DFT results

- RbNaPaS3 in P21/m: DFT-HSE06 calculated minimum direct band gap 2.01 eV
- RhSi$_{3}$P$_{3}$ in P2$_{1}$: DFT-HSE06 calculated minimum direct band gap 2.04 eV, calculated band gap with SOC 1.77 eV
- lithium hydrazinium fluoroberyllate in Pna2$_{1}$: DFT-HSE06 calculated minimum direct band gap 7.53 eV, calculated band gap with SOC 7.53 eV
- TlBSe4 in C2/c: DFT-HSE06 calculated minimum direct band gap 2.20 eV, calculated band gap with SOC 1.83 eV, calculated minimum direct band gap with spin-orbit coupling 2.13 eV
- tetragonal bismuth chloride oxide in P4/nmm: DFT-HSE06 calculated minimum direct band gap 4.12 eV, calculated band gap with SOC 3.23 eV, calculated minimum direct band gap with spin-orbit coupling 3.74 eV; vs observed: smallest direct gap 3.5 eV (298 K, optical absorption), band gap 3.4 eV
- Fr$_{2}$Se$_{2}$O$_{5}$ in Cm: DFT-HSE06 calculated minimum direct band gap 5.08 eV, calculated band gap with SOC 4.90 eV, calculated minimum direct band gap with spin-orbit coupling 5.05 eV
- Gd$_{6}$TeO$_{12}$ in R-3: DFT-HSE06 calculated minimum direct band gap 4.61 eV, calculated band gap with SOC 4.46 eV
- CuV$_{3}$O$_{8}$ in P-1: DFT-HSE06 calculated minimum direct band gap 2.58 eV
- C$_{7}$H$_{17}$EuO$_{11}$ in P-1: DFT-HSE06 calculated minimum direct band gap 3.17 eV
- C$_{6}$H$_{4}$N$_{2}$O$_{5}$ in P2$_{1}$2$_{1}$2$_{1}$: r²SCAN+rVV10 calculated minimum direct band gap 2.30 eV
- Tl$_{3}$U$_{2}$NpTe$_{6}$ in C2/m: DFT-HSE06 calculated minimum direct band gap 1.12 eV
- Cu3GaAl2Se6 in C2: DFT-HSE06 calculated minimum direct band gap 1.92 eV, calculated band gap with SOC 1.90 eV
- Tb$_{5}$Mn$_{2}$O$_{12}$ in C2/m: DFT-HSE06 (remark: 4f levels left out) calculated minimum direct band gap 0.21 eV
- Li2CaBr4 in C2/m: DFT-HSE06 calculated minimum direct band gap 5.92 eV, calculated band gap with SOC 5.83 eV
- La$_{13}$Gd$_{3}$O$_{24}$ in C2: DFT-HSE06 calculated minimum direct band gap 5.10 eV
- TlK2RbF6 in No. 14: DFT-r2SCAN calculated minimum direct band gap 4.56 eV, calculated band gap with SOC 4.44 eV